Calculated properties

Calculations on an As(Te) center (site 1 of 2) in ordered Cd0.25Zn0.75S0.5Te0.5 [P3m1] (1 in 8) with r²SCAN yield a substitution energy of 1.0 eV. Calculations on a Br(S) center in Sc3Te2S2 [P-1] (1 in 10) with r2SCAN+rVV10 (remark: doubtful: it includes the strain energy of another functional's geometry) yield a substitution energy of 1.3 eV. With r²SCAN, we obtain for an As(Mg) center in magnesium orthosilicate [I4_1/amd] (1 in 8) a substitution energy of 7.8 eV. With HSE, we obtain for a Bi(Mo) center in Ti4MoC4N [R-3m] (1 in 4) a substitution energy of 8.3 eV. With r²SCAN, we obtain for Al substituting for Ge in Zr4AuGe [P4/mcc] (1 in 4) a substitution energy of 1.1 eV. Calculations on a Te(At) center (site 3 of 3) in TaAt4 [C2/m] (1 in 24) with optB86b-vdW (remark: doubtful: it includes the strain energy of another functional's geometry) yield a substitution energy of 0.9 eV. With HSE, we obtain for a Li(Zn) center in ordered Cd0.75Zn0.25Se [P-43m] (1 in 4) (remark: doubtful: it includes the strain energy of another functional's geometry) a substitution energy of 0.8 eV. Calculations on an In(Ge) center (site 2 of 3) in ordered Sn0.4Ge0.6 [C2/m] (1 in 18) with r²SCAN yield a substitution energy of 0.0 eV.